Calculated properties

crystal; case; functional; remark; reaction energy relative to isolated adsorbed species, without coadsorbate interactions [eV]
surface reaction CH3OH(ads) → CH3O(ads) + H(ads) on Ru(0001) precovered with 1.3 ethylcyclopentadienyl groups per nm²; in-plane cell area 1.59 nm²; optB88-vdW//rev-vdW-DF2; not checked against measurements; -0.60
decomposition of adsorbed SiH3SiH2 to adsorbed SiH3 and adsorbed SiH2 on the Mo(110) surface; -; RPBE//rev-vdW-DF2; not checked against measurements; -1.42